Simulation summary

CO3Zr4 (Pm-3m, No. 221) was studied in MACE-MPA-0 (machine-learned potential) (remark: doubtful: the cell and its end members may not have kept one structure), where its energy of mixing from ZrC and ZrO in the Fm-3m structure equals -112.7 meV/atom.